First-principles data

Task: estimate the SevenNet-l3i5 (machine-learned potential) result for AuCuPtSn (F-43m).
Answer: frequency of the lowest Γ-point optical mode (negative values denote imaginary frequencies) 64.61 cm⁻¹

Q: What does optB88-vdW give for NaYAsBr (P4/mmm) (-2% biaxial strain in the (001) plane)?
A: The frequency of the lowest Γ-point optical mode (negative values denote imaginary frequencies) is 64.41 cm⁻¹.

Task: estimate the DFT-PBEsol result for ordered Mg0.5Cd0.5Te (P-4m2, no. 115) (-0.8% uniaxial strain along [001]) (remark: doubtful: the differences between the cells may be largely numerical noise or rounding).
Answer: frequency of the lowest Γ-point optical mode (negative values denote imaginary frequencies) 45.60 cm⁻¹

Q: What does PET-MAD-S 1.6 (machine-learned potential) give for TaWAl2N4 (P3m1)?
A: The frequency of the lowest Γ-point optical mode (negative values denote imaginary frequencies) is 45.88 cm⁻¹.

In the lab, TiO2 (orthorhombic) shows a refractive index of 2.586 (293 K). In the lab, TiO2 (rutile, P42/mnm) shows an electronic permittivity of 7.37 (weighted mean over directions).
Task: estimate the DFT-PBEsol result for titania (TiO2) (Pnma, no. 62).
Answer: frequency of the lowest Γ-point optical mode (negative values denote imaginary frequencies) 27.87 cm⁻¹, ε∞ (isotropic average) 4.350 and zero-frequency electronic refractive index (directional average) 2.086

Q: What does DFT-PBEsol give for ordered Mg0.5Zn0.5O (I-42d, no. 122)?
A: The frequency of the lowest Γ-point optical mode (negative values denote imaginary frequencies) is 148.4 cm⁻¹, the ε∞ (isotropic average) is 3.764 and the zero-frequency electronic refractive index (directional average) is 1.940.

Task: estimate the DFT-PBEsol result for Al3As3Ga2P2 (R3m, no. 160).
Answer: frequency of the lowest Γ-point optical mode (negative values denote imaginary frequencies) 49.24 cm⁻¹

Q: What does PET-OMat-S (machine-learned potential) give for HfMnZn (Ama2, no. 40)?
A: The frequency of the lowest Γ-point optical mode (negative values denote imaginary frequencies) is 60.06 cm⁻¹.

Task: estimate the DFT-PBEsol result for YSc2InN4 (P4mm) (-1.5% biaxial strain in the (001) plane).
Answer: frequency of the lowest Γ-point optical mode (negative values denote imaginary frequencies) 107.9 cm⁻¹

Task: estimate the PET-OMAD-S (machine-learned potential) result for wurtzite InSb (P63mc) (+1.5% uniaxial strain along [1-100], other dimensions held).
Answer: frequency of the lowest Γ-point optical mode (negative values denote imaginary frequencies) 32.87 cm⁻¹

Task: estimate the SevenNet-0 (machine-learned potential) result for CGe11 (Cm, no. 8).
Answer: frequency of the lowest Γ-point optical mode (negative values denote imaginary frequencies) 45.98 cm⁻¹

Task: estimate the PET-OMat-S+D3(BJ) (machine-learned potential) result for In3BN4 (Cmc21).
Answer: frequency of the lowest Γ-point optical mode (negative values denote imaginary frequencies) 74.10 cm⁻¹

Task: estimate the GFN1-xTB (tight binding) result for GaAl2PAs2 (I-4m2) (+2% biaxial strain in the (001) plane).
Answer: frequency of the lowest Γ-point optical mode (negative values denote imaginary frequencies) 66.32 cm⁻¹

Task: estimate the DFT-PBE result for BaO6PbSn2 (P4/mmm, no. 123).
Answer: frequency of the lowest Γ-point optical mode (negative values denote imaginary frequencies) -81.40 cm⁻¹

Task: estimate the DFT-PBEsol result for CdSeTeZn (P3m1, no. 156).
Answer: frequency of the lowest Γ-point optical mode (negative values denote imaginary frequencies) 38.34 cm⁻¹

Q: What does DFT-PBE give for YGaAlN3 (Cm) (+1.5% uniaxial strain along [100])?
A: The frequency of the lowest Γ-point optical mode (negative values denote imaginary frequencies) is 132.7 cm⁻¹, the ε∞ (isotropic average) is 5.860 and the zero-frequency electronic refractive index (directional average) is 2.421.

Measurements on AlN (P63mc) find an electronic permittivity of 4.6 and a refractive index of 2.2.
Q: What does DFT-PBE give for aluminum nitride (AlN)?
A: The frequency of the lowest Γ-point optical mode (negative values denote imaginary frequencies) is 237.4 cm⁻¹, the ε∞ (isotropic average) is 4.543, the zero-frequency electronic refractive index (directional average) is 2.131 and the extraordinary minus ordinary refractive index is 0.051.

Q: What does DFT-PBEsol give for ordered Sc0.5In0.5N (P3m1, no. 156)?
A: The frequency of the lowest Γ-point optical mode (negative values denote imaginary frequencies) is 121.5 cm⁻¹ and the ε∞ (isotropic average) is 6.943.

Q: What does CHGNet 0.3.0 (machine-learned potential) give for M'-YTaO4 (P2/c)?
A: The frequency of the lowest Γ-point optical mode (negative values denote imaginary frequencies) is 100.9 cm⁻¹.

Q: What does PET-OMat-S+D3(BJ) (machine-learned potential) give for 2H-SSeW (+2% biaxial strain in the (0001) plane)?
A: The frequency of the lowest Γ-point optical mode (negative values denote imaginary frequencies) is 23.73 cm⁻¹.

Task: estimate the MACE-MPA-0 (machine-learned potential) result for H2InO4Ti (Pm, no. 6).
Answer: frequency of the lowest Γ-point optical mode (negative values denote imaginary frequencies) 134.2 cm⁻¹

Task: estimate the DFT-PBEsol result for C3Si (P-4m2) (+1% biaxial strain in the (001) plane).
Answer: frequency of the lowest Γ-point optical mode (negative values denote imaginary frequencies) 469.0 cm⁻¹ and ε∞ (isotropic average) 7.185

Task: estimate the DFT-PBEsol result for GaInPSb (R3m, no. 160) (-1.5% biaxial strain in the (0001) plane, other dimensions held).
Answer: frequency of the lowest Γ-point optical mode (negative values denote imaginary frequencies) 27.16 cm⁻¹

Task: estimate the DFT-PBE result for Fe2NiPt (Cmmm, no. 65).
Answer: frequency of the lowest Γ-point optical mode (negative values denote imaginary frequencies) 110.2 cm⁻¹

Task: estimate the DFT-PBE result for a 2D sheet of tantalum(IV) sulfide (TaS2) (+1% biaxial strain in its plane).
Answer: frequency of the lowest Γ-point optical mode (negative values denote imaginary frequencies) 209.5 cm⁻¹

Task: estimate the MACE-MPA-0 (machine-learned potential) result for Al3LuO9Sc2 (Cmmm, no. 65).
Answer: frequency of the lowest Γ-point optical mode (negative values denote imaginary frequencies) -271.7 cm⁻¹

Q: What does SevenNet-0+D3(BJ) (machine-learned potential) give for KLaO6Zr2 (Amm2, no. 38)?
A: The frequency of the lowest Γ-point optical mode (negative values denote imaginary frequencies) is -40.30 cm⁻¹.

Task: estimate the GFN1-xTB (tight binding) result for CGe2Si7 (R3m, no. 160).
Answer: frequency of the lowest Γ-point optical mode (negative values denote imaginary frequencies) 23.67 cm⁻¹

Task: estimate the PET-OMat-S+D3(BJ) (machine-learned potential) result for As3GaIn2 (P3m1, no. 156) (+4.5% biaxial strain in the (0001) plane, other dimensions held).
Answer: frequency of the lowest Γ-point optical mode (negative values denote imaginary frequencies) 41.01 cm⁻¹

Task: estimate the non-SCC DFTB (tight binding) result for silicon dioxide (SiO2) (Imma, no. 74) (+1.6% biaxial strain in the (100) plane).
Answer: frequency of the lowest Γ-point optical mode (negative values denote imaginary frequencies) -47.95 cm⁻¹

Q: What does MACE-MPA-0 (machine-learned potential) give for Al3As2Sb (Imm2, no. 44) (+2% uniaxial strain along [010])?
A: The frequency of the lowest Γ-point optical mode (negative values denote imaginary frequencies) is 79.25 cm⁻¹.

Q: What does PET-MAD-S 1.6 (machine-learned potential) give for cubic potassium hexabromostannate (-1.5% biaxial strain in the (110) plane)?
A: The frequency of the lowest Γ-point optical mode (negative values denote imaginary frequencies) is -32.87 cm⁻¹.